Calculated properties

We ran LDA on PBEsol geometries on P randomly substituted for Si in titanium disilicide [Fddd, no. 70] (11.9 per 100 lattice sites, or 18% of the Si sites) and found that its density of states at the Fermi level is 0.24 states/(eV atom). We ran LDA on PBEsol geometries on a random distribution of aluminum vacancies in WAl5 [P6322, no. 182] (6.2 per 100 lattice sites, or 8% of the Al sites) (remark: many defects may have changed form on relaxing) and found that its density of states at the Fermi level is 0.38 states/(eV atom). We ran LDA on PBEsol geometries on B randomly substituted for C in tantalum carbide [Fm-3m, no. 225] (12.0 per 100 lattice sites, or 24% of the C sites) and found that its density of states at the Fermi level is 0.29 states/(eV atom). We ran PBEsol on B randomly substituted for Si in molybdenum disilicide [I4/mmm, no. 139] (3.2 per 100 lattice sites, or 5% of the Si sites) and found that its density of states at the Fermi level is 0.13 states/(eV atom). We ran PBEsol + non-self-consistent spin-orbit coupling on rescaled r2SCAN geometries on a freestanding 0.67 nm (100) film of niobium phosphide [I41md, no. 109] (4 atomic layers) and found that its density of states at the Fermi level is 0.634 states/(eV atom). We ran PBEsol + non-self-consistent spin-orbit coupling on rescaled r2SCAN geometries on a free-standing 1.89 nm thick (110) film of RhAl [Pm-3m] (9 atomic layers) and found that its density of states at the Fermi level is 0.281 states/(eV atom). We ran r2SCAN on PBEsol geometries on randomly placed Ru atoms on Al sites in Ru2Al3 [I4/mmm] (6.0 per 100 lattice sites, or 10% of the Al sites) (remark: run without spin, though such a defect may be magnetic) and found that its density of states at the Fermi level is 0.47 states/(eV atom). When a freestanding 3.08 nm (100) film of silver [Fm-3m, no. 225] (15 atomic layers) is calculated with PBEsol + non-self-consistent spin-orbit coupling on rescaled r2SCAN geometries, the density of states at the Fermi level is 0.266 states/(eV atom). When a free-standing 0.76 nm thick (110) film of Cu [Fm-3m] (6 atomic layers, with 5.5 Cl atoms/nm² adsorbed in an ordered layer on the top face) is calculated with r2SCAN, the N(E_F) per atom of the conductor is 0.318 states/(eV atom). We ran r2SCAN on a freestanding 2.23 nm (110) film of nickel monoaluminide [Pm-3m, no. 221] (11 atomic layers) and found that its density of states at the Fermi level is 0.429 states/(eV atom). When a freestanding 2.39 nm (0001) film of molybdenum phosphide [P-6m2, no. 187] (15 atomic layers, both faces Mo-terminated) is calculated with PBEsol on rescaled r2SCAN geometries, the density of states at the Fermi level is 0.536 states/(eV atom). When randomly placed Al atoms on Cu sites in CuAl2 [I4/mcm] (6.2 per 100 lattice sites, or 19% of the Cu sites) is calculated with LDA on PBEsol geometries, the density of states at the Fermi level is 0.29 states/(eV atom). When a freestanding NW (wire axis ∥ [0001], D = 0.64 nm) of ruthenium [P63/mmc, no. 194] (10 atoms per repeat) is calculated with PBEsol on rescaled r2SCAN geometries, the density of states at the Fermi level is 2.14 states/(eV atom). When a free-standing 0.59 nm diameter [100] nanowire of IrAl [Pm-3m] (6 atoms per repeat, as Al3Ir3) is calculated with PBEsol + non-self-consistent spin-orbit coupling on rescaled r2SCAN geometries (remark: functionals differ widely on its moments; its moments gain little, and may vanish with more k-points), the density of states at the Fermi level is 0.880 states/(eV atom). We ran LDA on PBEsol geometries on N atoms dispersed at random in the lattice interstices of titanium [P63/mmc, no. 194] (6.2 per 100 lattice sites) and found that its density of states at the Fermi level is 0.83 states/(eV atom). When H randomly substituted for N in hafnium nitride [Fm-3m, no. 225] (12.0 per 100 lattice sites, or 24% of the N sites) is calculated with PBEsol, the density of states at the Fermi level is 0.30 states/(eV atom). When a freestanding NW (wire axis ∥ [110], D = 0.95 nm) of AlPt [P213, no. 198] (34 atoms per repeat, as Al17Pt17) is calculated with PBEsol + non-self-consistent spin-orbit coupling on rescaled r2SCAN geometries (remark: partly reconstructed from the ideal cut), the density of states at the Fermi level is 0.280 states/(eV atom). When a free-standing 0.42 nm thick (110) film of Al [Fm-3m] (3 atomic layers) is calculated with RPBE on rescaled r2SCAN geometries, the density of states at the Fermi level is 0.456 states/(eV atom). When a freestanding 2.28 nm (001) film of tantalum phosphide [I41md, no. 109] (16 atomic layers, unlike faces with the top one Ta-terminated) is calculated with PBEsol on rescaled r2SCAN geometries (remark: functionals differ widely on its moments), the density of states at the Fermi level is 0.339 states/(eV atom). We ran LDA on PBEsol geometries on N atoms dispersed at random in the lattice interstices of rhodium metal [Fm-3m, no. 225] (12.0 per 100 lattice sites) and found that its density of states at the Fermi level is 1.5 states/(eV atom). We ran PBEsol on rescaled r2SCAN geometries on a freestanding 0.93 nm (111) film of nickel disilicide [Fm-3m, no. 225] (9 atomic layers, both faces Si-terminated and cut 0.78 Å above the next Ni layer) and found that its density of states at the Fermi level is 0.356 states/(eV atom). We ran r2SCAN on PBEsol geometries on Si randomly substituted for Nb in niobium disilicide [P6222, no. 180] (5.8 per 100 lattice sites, or 17% of the Nb sites) (remark: many defects may have changed form on relaxing) and found that its density of states at the Fermi level is 0.30 states/(eV atom). We ran PBEsol on rescaled r2SCAN geometries on a freestanding 0.73 nm (11-20) film of tantalum nitride [P-6m2, no. 187] (5 atomic layers) (remark: functionals differ widely on its moments) and found that its density of states at the Fermi level is 0.390 states/(eV atom). When a free-standing 0.84 nm thick (001) film of NiSi [Pnma] (12 atomic layers, both faces Si-terminated and cut 0.59 Å above the next Ni layer, with 5.9 Cl atoms/nm² adsorbed in an ordered layer on the top face) is calculated with RPBE on rescaled r2SCAN geometries, the N(E_F) per atom of the conductor is 0.435 states/(eV atom). We ran PBEsol + non-self-consistent spin-orbit coupling on rescaled r2SCAN geometries on a freestanding NW (wire axis ∥ [111], D = 0.61 nm) of tungsten [Im-3m, no. 229] (5 atoms per repeat) and found that its density of states at the Fermi level is 1.24 states/(eV atom). When N atoms dispersed at random in the lattice interstices of tantalum [Im-3m, no. 229] (3.0 per 100 lattice sites) is calculated with LDA on PBEsol geometries, the density of states at the Fermi level is 1.1 states/(eV atom). When a free-standing 1.05 nm diameter [0001] nanowire of Co [P63/mmc] (33 atoms per repeat) is calculated with r2SCAN on rescaled PBEsol geometries (remark: a lower magnetic state may have been missed), the density of states at the Fermi level is 0.752 states/(eV atom). We ran r2SCAN on PBEsol geometries on O randomly substituted for N in zirconium nitride [Fm-3m, no. 225] (12.0 per 100 lattice sites, or 24% of the N sites) and found that its density of states at the Fermi level is 0.32 states/(eV atom). When Al randomly substituted for Ti in titanium trialuminide [I4/mmm, no. 139] (D022 structure, 6.2 per 100 lattice sites, or 25% of the Ti sites) is calculated with r2SCAN on PBEsol geometries, the density of states at the Fermi level is 0.40 states/(eV atom). When a free-standing 0.69 nm thick (100) film of TaAs [I41md] (4 atomic layers) is calculated with PBEsol on rescaled r2SCAN geometries, the density of states at the Fermi level is 0.372 states/(eV atom). When amorphous V3Si (melt-quenched) is calculated with r2SCAN on PBEsol geometries (remark: a learned potential made the glass), the N(E_F) is 0.79 states/(eV atom) and the energy above the Pm-3n crystal is 0.253 eV/atom. When N atoms dispersed at random in the lattice interstices of tungsten disilicide [I4/mmm, no. 139] (12.2 per 100 lattice sites) is calculated with PBEsol (remark: a cell changed shape, which a film might not allow), the density of states at the Fermi level is 0.22 states/(eV atom).